{"compound": "zinc-blende gallium(III) arsenide", "system": "interstitial iron", "method": "DD-RSH-CAM", "remark": "further charges may be stable", "transition level ε(+2/+1) measured from the VBM [eV]": 1.09, "transition level ε(+2/+1) measured down from the CBM [eV]": 0.44}